Simulation summary

We ran rev-vdW-DF2 on r2SCAN+rVV10 geometries on one CO molecule in amorphous SiO2 network (closest guest–host pair C···O at 2.74 Å, in one cell's bottleneck, bounded by a ring of 9 Si plus 9 O and centred 2.56 Å from the nearest atom of the glass without the guest) (remark: not checked against measurements; a learned potential made the glass) and found that its activation energy for permeation, from the gas phase to the top of the easiest path through the glass is 0.09 eV and its energy barrier for diffusion along the easiest path through the glass (highest point minus lowest-energy site) is 0.36 eV.
We ran HSE06 on r2SCAN geometries on an O atom (bonded to 2 In, 1 Ga and 1 Zn; 3.49 Å from the defect) at interstitial H (charge +1; as a hydroxyl; nearest metals Ga at 2.5 Å, In at 2.7 Å, In at 2.7 Å, In at 2.8 Å and Zn at 3.1 Å) in reduced-density amorphous InGaZnO4 (ρ = 5.53 g cm⁻³) (remark: such values missed their lab check; a learned potential made the glass) and found that its ¹⁷O quadrupolar coupling constant C_Q is 3.02 MHz.
When the gas-phase ion-pair formation e⁻ + iPrNH2 → CH3CH(CH2)NH2⁺ (rearranged) + H⁻ + e⁻ (parent molecule: isopropylamine) is calculated with B2GP-PLYP-D3(BJ)//ωB97X-D3(BJ) (remark: not checked against measurements), the 0 K thermochemical threshold energy is 8.45 eV.
When tetragonal Hf2Zn in No. 139 (r2SCAN-relaxed structure) is calculated with HSE06 + Boltzmann transport with a constant mean free path (remark: the same calculation in r2SCAN missed its lab check), the weak-field ordinary Hall coefficient at 295 K with the magnetic field along the a axis is -2.50 ×10⁻¹⁰ m³/C, the ordinary Hall resistivity per unit field ρH/B at 295 K for weak B along c (negative for electron-like conduction) is -1.65 ×10⁻¹⁰ m³/C and the 295 K ordinary Hall coeff. (low field, avg. over directions, − for electrons, + for holes) is -2.22 ×10⁻¹⁰ m³/C.
We ran B2GP-PLYP-D3(BJ)//ωB97X-D3(BJ) on the gas-phase DI process e⁻ + Fe(C4H6)(CO)3 → 2e⁻ + Fe(C4H6)(CO)2⁺ + CO (ligand: butadiene) (remark: not checked against measurements; the double hybrid and the other functionals disagree; a ground state's spin is unsure) and found that its 0 K thermochemical threshold energy is 9.82 eV.
We ran PBEsol on chlorine on Ru sites in the RuAl(110) / Ti-terminated TiN(111) coincidence interface (areal solute density 1/1.64 nm⁻², commensurate 13:21 surface cells, θ = 11.3°, ε(TiN) = 1.7%, -1.2%) (remark: not checked against measurements; an idealized interface, with no sites tried inside the TiN) and found that its segregation energy at the most stable site, relative to a substitutional site in bulk RuAl (negative = favorable segregation) is -1.47 eV.
When a Ti-for-Co substitution (Ti_Co) in fluorite-type cobalt disilicide in No. 225 is calculated with RPBE (remark: not checked against measurements), the lowest principal value of the force dipole tensor (positive when it dilates the crystal) is 1.3 eV, the intermediate eigenvalue of the elastic dipole tensor (positive for lattice expansion) is 17.2 eV and the largest principal value of the elastic dipole tensor (positive for lattice expansion) is 17.2 eV.
When the reaction Si-H* + SiCl4 → Si-SiCl3* + HCl on dimerized Si(100)-(2×1) surface saturated with one H atom per dimer atom (A = 1.18 nm² per cell) is calculated with ωB97M-V//r2SCAN+rVV10 (remark: not checked against measurements; other bonds change too), the adsorbed-product state energy with respect to the isolated reactants is 0.23 eV, the ΔE_rxn (separated reactants → separated products) is 0.41 eV and the desorption energy of the gaseous by-product is 0.18 eV.
When an O atom (bonded to 1 Ga at 1.90 Å, 2 Zn at 1.97 Å and 1 In at 2.20 Å; 5.8 Å into the amorphous InGa3Zn2O8 from the interface) in a stack of a-Al2O3 on a-InGa3Zn2O8 is calculated with r2SCAN ΔSCF on HSE06 geometries (remark: atoms' shifts narrowly missed their lab check; one small model of the interface), the ΔEB(O 1s) referenced to the average line position inside the a-InGa3Zn2O8 layer is -0.15 eV.
When an extra hydrogen atom in an interstitial position near the Al2O3/SiC(0001) boundary (4H polytype) (1.2 Å into the amorphous Al2O3 from interface 1, the Si face, (0001), of 4H-SiC against Al2O3, bonded to 1 O at charge +1, bonded to 2 Al at charge -1) is calculated with HISS (remark: one site in one model; the glass itself may hold the carrier; includes a wider rearrangement of the stack; its depth differs with its charge; the same calculation in HSE06 missed its lab check), the Fermi level above the 4H-SiC VBM at which charge states +1 and -1 have equal formation energy is 2.89 eV.
When an F atom (bonded to Zr of the surface) of reacted HF (split into F (on Zr) and H (on O)) on pristine monoclinic ZrO2(-111) (at a coverage of 0.75/nm²) is calculated with HSE06 ΔSCF on r2SCAN+rVV10 geometries (remark: its lab check passed, but had no case like this; other products may be lower), the EB(F 1s) (adsorbate-free surface E_vac = 0, calibrated to one experimental line) is 688.93 eV.
When an unsupported ultrathin film of alpha-phase Ga2O3 (corundum, R-3c) consisting of 5 cation layers parallel to (11-20) (indices in the a, b, c = 5.0, 5.0, 13.4 Å setting, adsorbate-free) is calculated with one-shot HSE06 on r2SCAN+rVV10 orbitals and geometries (remark: not checked against measurements; the k-mesh can miss a band edge), the average bulk-based EA of the two surfaces is 4.59 eV.
When the second intermediate in the aqueous cleavage of the Si-H bond of Si-H on the dimer of a nine-atom cage cut from Si(100) and capped with H (a cluster model of silicon) by OH⁻ (3 further explicit waters, etchant at 1 mol/L, associative path; at this point: with the bond broken and a new group on the center) is calculated with B3LYP-D4/C-PCM, the interatomic distance r(Si-H) for the bond to the departing group is 3.410 Å, the silicon–oxygen distance in the new bond is 1.654 Å and the angle subtended at the central atom by the added group and the leaving group is 37 °.
When Ir substituting for Au at an intrinsic stacking fault (ISF) on (111) in cubic Au (gold) in No. 225 is calculated with r2SCAN (VASP) (remark: not checked against measurements), the segregation energy at the site closest to the fault plane (negative = bound) is 0.099 eV and the ΔE_seg (most favorable site near the fault, negative = segregation favored) is 0.008 eV.
We ran HSE06 ΔSCF on r2SCAN geometries on the Al–Ta complex (Al_Sn–Ta_Sn) in rutile tin dioxide (charge 0, atom: Ta with 6 O at 1.95 to 2.07 Å, part of the defect) (remark: such values missed their lab check, which had only other elements; the frozen core may make Ta's shifts 10 to 20% too large) and found that its Ta 4f XPS chemical shift vs. Ta on the Sn site (q = +1) is -0.47 eV.
When hexagonal NiPdAs in No. 189 (r2SCAN-relaxed structure) is calculated with PBEsol, the ρ₀λ product along a (constant mean free path approximation) is 12.6 ×10⁻¹⁶ Ω m², the ρ₀λ product along c (constant mean free path approximation) is 12.6 ×10⁻¹⁶ Ω m² and the constant-mean-free-path ρλ (harmonic mean over the three principal axes) is 12.6 ×10⁻¹⁶ Ω m².